DFT results

| Compound | Symmetry | Case | Theory | Result | experiment |
|---|---|---|---|---|---|
| half-Heusler RuTeZr | - | - | r2SCAN+rVV10 | density 8.61 g/cm³; energy above competing phases -61 meV/atom; cohesive energy 5.89 eV/atom | - |
| CoNb$_{4}$Si | P4/mcc, tetragonal | - | r2SCAN | energy of formation -0.35 eV per atom | - |
| AlIn$_{4}$Pt$_{4}$ | R$\bar{3}$m, rhombohedral | - | r2SCAN | density 12.74 g/cm³; energy above competing phases 118 meV/atom; cohesive energy 4.60 eV/atom; states at Fermi level 0.33 per eV per atom | - |
| LuYBr3Cl3 | R3 | - | r2SCAN+rVV10 | highest vibration at Γ, without the longitudinal shift 258 cm⁻¹; strongest Raman line between 120 and 400 cm⁻¹ 190 cm⁻¹; scattering efficiency of the strongest Raman line between 120 and 400 cm⁻¹ 109.0 10⁻⁹ per cm and steradian; scattering efficiency of all the Raman lines between 120 and 400 cm⁻¹, longitudinal ones aside 174.1 10⁻⁹ per cm and steradian; share of the strongest Raman line between 120 and 400 cm⁻¹ in the spectrum's area 33 % | - |
| titanium disulfide | R$\bar{3}$m, rhombohedral | - | r2SCAN+D4 | density 2.90 g/cm³; energy above competing phases 22 meV/atom | TiS2 (P-3m1): density = 3.21 g/cm³ (polycrystal) |
| Rh$_{5}$Zr$_{3}$ | Cmcm, orthorhombic | - | r2SCAN | energy of formation -0.86 eV per atom | - |
| CuLaZn | P$\bar{6}$m2, hexagonal | - | r2SCAN | volume 21.6 Å³ per atom | - |
| GaPN2 | Pc | temperature: 300, bands: hse06, carriers: holes, doping: 19 | strained cells' levels (r2SCAN, without spin-orbit coupling) | holes' deformation potential 1.8 eV | - |
| Cu$_{3}$Li$_{2}$Si | R$\bar{3}$m, rhombohedral | - | r2SCAN+rVV10 | theoretical band gap 0.00 eV | - |
| Al$_{2}$InN$_{3}$ | P6$_{3}$mc, hexagonal | - | r2SCAN+rVV10 | net moment 0.00 μB per atom | - |
| BiHgNi$_{3}$S$_{2}$ | R$\bar{3}$m, rhombohedral | - | PBEsol | net moment 0.00 μB per atom | - |
| GeMo$_{2}$Ti$_{4}$Zn | P4/mmm, tetragonal | - | r2SCAN | volume 15.6 Å³ per atom | - |